formula & symmetry & case & method & remark & substitutional energy [eV] \\
\hline
CrPt6In & P4/mmm & Sn substituting for In, 1 in 4 & MACE-MPA-0 (machine-learned potential) & - & 0.1 \\
La$_{10}$Ge$_{3}$As$_{3}$ & P$\bar{6}$2m & Pb dopant on a Ge site, substituted fraction x = 1/6 & hybrid DFT (HSE06) & doubtful: it includes the strain energy of another functional's geometry & 0.4 \\
W$_{2}$MoAl$_{8}$ & C2/m & Cd dopant on an Al site (next to 7 Al and 5 W), substituted fraction x = 1/24 & r²SCAN+SOC & doubtful: it includes the strain energy of another functional's geometry & 2.0 \\
Hf$_{2}$NbC$_{3}$ & P$\bar{3}$m1 & Ti dopant on a Nb site, substituted fraction x = 1/4 & DFT-PBEsol & - & -0.4 \\
MnGaGe & P4/nmm & Al dopant on a Ga site, substituted fraction x = 1/8 & r²SCAN+rVV10 & doubtful: it includes the strain energy of another functional's geometry & -0.2 \\
Cs$_{4}$CdZnPb$_{2}$ & C2/m & Al dopant on a Zn site, substituted fraction x = 1/4 & DFT-PBEsol & - & 0.4 \\
LaCu2Al3 & P6/mmm & Pd substituting for Cu, 1 in 18 & DFT (LDA) & doubtful: it includes the strain energy of another functional's geometry & -1.3 \\
Cu2CdSiS4 & Pmn21 & As substituting for S (site 1 of 3), 1 in 16 & MACE-MPA-0 (machine-learned potential) & - & 1.2 \\
HfTa$_{3}$C$_{3}$ & R3m & W dopant on a Ta site (site 3 of 3), substituted fraction x = 1/12 & SevenNet-0 (machine-learned potential) & - & 1.2 \\
ScAu$_{5}$ & P$\bar{6}$2m & Ga dopant on an Au site (next to 10 Au and 2 Sc), substituted fraction x = 1/30 & DFT (r2SCAN) & - & -0.2 \\
sulvanite-type copper vanadium telluride & P$\bar{4}$3m & W dopant on a vanadium site, substituted fraction x = 1/4 & BEEF-vdW & - & 1.8 \\
Ti$_{3}$Se$_{2}$ & I4/mmm & P dopant on a Se site, substituted fraction x = 1/10 & rVV10 & - & 0.6 \\
B1 scandium phosphide & - & Se dopant on a P site, substituted fraction x = 1/27 & DFT-PBEsol & - & -1.0 \\
RbScTe$_{2}$ & R$\bar{3}$m & Sb dopant on a Te site, substituted fraction x = 1/14 & DFT (LDA) & doubtful: it includes the strain energy of another functional's geometry & 1.7 \\
A15 Ta$_{3}$Sn & - & Ge dopant on a Sn site, substituted fraction x = 1/8 & DFT-PBEsol & - & -0.4 \\
SrMn$_{2}$Sb$_{2}$ & P$\bar{3}$m1 & Si dopant on a Sb site, substituted fraction x = 1/12 & DFT-PBEsol & - & 0.7 \\